Simulation summary

| compound | symmetry | functional | remark | formation enthalpy [eV atom⁻¹] |
|---|---|---|---|---|
| MgZnO2 | P-4m2 | SevenNet-l3i5 (machine-learned potential) | - | -2.02 |
| tetragonal AgLiS | #129 | MACE-MPA-0 (machine-learned potential) | - | -0.62 |
| rhombohedral Al4C5HfZr | #160 | DFT (LDA) | - | -0.44 |
| orthorhombic CSiTi2 | #59 | PET-MAD-S 1.6 (machine-learned potential) | - | -0.69 |
| rhombohedral EuLiO2 | #166 | SevenNet-l3i5 (machine-learned potential) | - | -2.30 |
| Ga7AsSb6 | R3m | r2SCAN+SOC | doubtful: it includes the strain energy of another functional's geometry | -0.25 |
| hexagonal BiBrW | #187 | DFT-PBE | doubtful: it includes the strain energy of another functional's geometry | 0.53 |
| rhombohedral Ge5PbSn2 | #160 | DFT-r2SCAN | - | 0.15 |